DFT results

optB88-vdW//rev-vdW-DF2 gives the reaction Ni(CH2CHCH2)(Cp)* → Ni(CH2CHCH2)* + (Cp)* on Ni-terminated δ-Ni2Si(100) (axes b < a < c) precovered with 2.9 N(CH3)2 per nm² (lateral cell area: 1.05 nm²) (remark: the same calculation in rev-vdW-DF2 missed its lab check on clean surfaces' barriers; the barrier may be too high, as the path starts above the reactants' lowest state; the layer rearranges into a higher form than its reference, and a lower one may exist; it binds differently on the clean surface) an energy of the transition state less that on the clean surface, both relative to the gas of 2.60 eV.
rev-vdW-DF2 predicts that the elementary step *NH₃ → *NH₂ + *H on Rh(211) in the presence of 1.7 adsorbed MeCp per nm² (lateral cell area: 1.78 nm²) (remark: this method missed its lab check on clean surfaces' barriers; the layer has a lower arrangement that the search missed; the clean surface's cell may differ in width) has an energy of the transition state less that on the clean surface, both relative to the gas of 0.32 eV.